Simulation summary

| Crystal | Space group | Method | Result |
|---|---|---|---|
| VTe2 | P-3m1 | DFT-PBEsol | density of states within about 0.2 eV of the Fermi energy 0.899 states/eV per atom; Fermi-surface average of vF 1.864 10⁵ m/s; spin polarization around the Fermi energy 69.29 %; largest local magnetic moment (spin contribution) 1.303 μ_B |
| Mg2Ru3In | Cmmm | WC | theoretical bandgap 0.00 eV |